Calculated properties

r²SCAN predicts that YMo2Fe10 [Immm] has a ρλ along the worst axis of 23.1 ×10⁻¹⁶ Ω m² and a transport spin polarisation of 16 %.
r²SCAN predicts that Rh5GaSn2 [Pbam] has a ρλ along the worst axis of 26.2 ×10⁻¹⁶ Ω m².
r²SCAN predicts that Mn2Fe [Cmcm] has a ρλ along the worst axis of 48.0 ×10⁻¹⁶ Ω m².
r²SCAN predicts that Ti5Mn4Ru [P4/mmm] has a ρλ along the worst axis of 21.8 ×10⁻¹⁶ Ω m² and a transport spin polarisation of -40 %.
r²SCAN gives TiCr2Co9 [R3m] a ρλ along the worst axis of 17.6 ×10⁻¹⁶ Ω m² and a transport spin polarisation of -1 %.
r2SCAN+rVV10 gives AuIn2Se [Cmc2_1] a ρλ along the worst axis of 207 ×10⁻¹⁶ Ω m².
r²SCAN predicts that Li2RhSi2 [R-3m] has a ρλ along the worst axis of 14.9 ×10⁻¹⁶ Ω m².
r²SCAN gives LaNiGe2 [Cmcm] a ρλ along the worst axis of 25.2 ×10⁻¹⁶ Ω m².
r2SCAN+rVV10 predicts that TaNiTe5 [Cmcm] has a ρλ along the worst axis of 119 ×10⁻¹⁶ Ω m².
r²SCAN gives Mg8Zn2Sn [C2/m] a ρλ along the worst axis of 15.1 ×10⁻¹⁶ Ω m².
r²SCAN predicts that ScMgIn2 [P4/mmm] has a ρλ along the worst axis of 17.1 ×10⁻¹⁶ Ω m².
r²SCAN gives CaYPd5As2 [P4/mmm] a ρλ along the worst axis of 39.3 ×10⁻¹⁶ Ω m².
r²SCAN gives Zr9Mo4Ir [P63/mmc] a ρλ along the worst axis of 24.7 ×10⁻¹⁶ Ω m².
r²SCAN gives Sc3Pd7 [C2/m] a ρλ along the worst axis of 21.0 ×10⁻¹⁶ Ω m².
r²SCAN gives LaYCu2 [Amm2] a ρλ along the worst axis of 21.7 ×10⁻¹⁶ Ω m².
r²SCAN predicts that NbPt5Zn4 [P4/mmm] has a ρλ along the worst axis of 12.8 ×10⁻¹⁶ Ω m².
r²SCAN gives Ti3NS3 [P2_1/m] a ρλ along the worst axis of 161 ×10⁻¹⁶ Ω m².
r²SCAN predicts that Ta6W5Ga [Immm] has a ρλ along the worst axis of 13.9 ×10⁻¹⁶ Ω m².
r²SCAN gives Ba5YO6 [C2/m] a ρλ along the worst axis of 63.2 ×10⁻¹⁶ Ω m².
r²SCAN predicts that Y3Mg2Au3Zn [Amm2] has a ρλ along the worst axis of 27.5 ×10⁻¹⁶ Ω m².
r²SCAN gives NiAu7Zn4 [P-1] a ρλ along the worst axis of 17.6 ×10⁻¹⁶ Ω m².
r²SCAN predicts that Mg14GaBi [Amm2] has a ρλ along the worst axis of 16.7 ×10⁻¹⁶ Ω m².
r²SCAN predicts that Ni2Ga [C2/m] has a ρλ along the worst axis of 20.7 ×10⁻¹⁶ Ω m².
r²SCAN predicts that LaCo4Si4 [I4/m] has a ρλ along the worst axis of 36.9 ×10⁻¹⁶ Ω m².
r²SCAN gives ZnHf3N2 [P6_3/mmc] a ρλ along the worst axis of 17.5 ×10⁻¹⁶ Ω m².
r²SCAN predicts that Ti3NbAl2C2 [P3m1] has a ρλ along the worst axis of 47.0 ×10⁻¹⁶ Ω m².
r²SCAN gives Co2Zn [I4/mmm] a ρλ along the worst axis of 10.6 ×10⁻¹⁶ Ω m² and a transport spin polarisation of 74 %.
r²SCAN predicts that LiVPt6 [P4/mmm] has a ρλ along the worst axis of 14.5 ×10⁻¹⁶ Ω m².
r²SCAN gives Mg3Al2 [Cmmm] a ρλ along the worst axis of 9.04 ×10⁻¹⁶ Ω m².
r²SCAN predicts that Ni5Ge [Cmme] has a ρλ along the worst axis of 24.3 ×10⁻¹⁶ Ω m².
r2SCAN+rVV10 gives In3SbTe2 (IST) [I4/mmm] a ρλ along the worst axis of 23.4 ×10⁻¹⁶ Ω m².
r²SCAN gives Hf5Ge3 [P6_3/mcm] a ρλ along the worst axis of 31.7 ×10⁻¹⁶ Ω m².